Computed values

Calculations on the neutral point defect Cᵢ in SnGe₂C (P6̄m2, no. 187) (32-atom simulation cell) with HISS (remark: doubtful) yield a largest spin moment on one atom of 0.291 μB. Calculations on K2MgSnTe4 (I-42m) with r2SCAN yield an energy of formation of -0.91 eV per atom. Calculations on Zr₄C₃P (R3̄m, no. 166) with HSE06 (remark: doubtful: it includes the strain energy of another functional's geometry) yield an energy of formation of -1.14 eV per atom. Calculations on the point defect P_O (next to 2 Ca, 1 La and 1 Nb) in Ca₂LaNbO₆ (R3, no. 146) (1 in every 18 substituted) with optB88-vdW (remark: doubtful: it includes the strain energy of another functional's geometry) yield a substitution energy of 6.88 eV. With EAM (force field), we obtain for the Zr₄Co (010) surface (Ibam, no. 72) (film thickness 18.9 Å) a surface energy of 1.38 J/m². With r2SCAN, we obtain for the neutral point defect W_Ti (site 3 of 4) in Ti₄WAl₂C₃ (R3m, no. 160) (40-atom simulation cell) a density of states within about 0.4 eV of the Fermi level of 0.374 states/eV per atom. With HSE06, we obtain for the neutral point defect Oᵢ in Cd₅S₃Se₂ (Imm2, no. 44) (30-atom simulation cell) a calculated widest gap near the Fermi level of 1.653 eV and a calculated gap between filled and empty levels of 1.653 eV. With r2SCAN, we obtain for Sc₃PdAg₂ (P4/mmm, no. 123) a lattice constant a of 3.364 Å and a lattice constant c of 10.19 Å. Calculations on the point defect K_Sr in layered perovskite Sr₂RuO₄ (1 in every 10 substituted) with PBEsol yield a density of states within about 0.4 eV of the Fermi level of 0.472 states/eV per atom. With r²SCAN+D3(BJ)-ATM, we obtain for the point defect K_Ba in BaRhIrSn₂ (I4̄m2, no. 119) (1 in every 5 substituted) a density of states within about 0.4 eV of the Fermi level of 0.360 states/eV per atom. Calculations on the YZrHCl (112̄0) surface (R3m, no. 160) (film thickness 7.0 Å) with PBEsol yield a distance between the film's outermost nuclei of 5.715 Å and a shortest distance between two atoms of 2.002 Å. Calculations on the point defect Ga_Ge (6-fold site) in SrGe₂O₅ (C2/c, no. 15) (1 in every 8 substituted) with r²SCAN+D3(BJ) yield a substitution energy of 1.31 eV. Calculations on the Pt₂Ni₃ (110) surface (I4/mmm, no. 139) (film thickness 3.8 Å) with PBEsol yield a surface energy of 2.39 J/m². With PBEsol, we obtain for the (010) surface of LaCoAl (C2/m) (4.4 Å film) a surface energy of 1.32 J/m². Calculations on alpha-FeMoO₄ with HSE06 yield an energy of formation of -1.86 eV per atom. Experiment gives it a formation enthalpy of -1060.2 kJ/mol (monoclinic, 298 K). With HSE06, we obtain for a neutral Se vacancy in SrLaTeSe (R3m) (28-atom cell) a density of states within about 0.4 eV of the Fermi level of 0.400 states/eV per atom.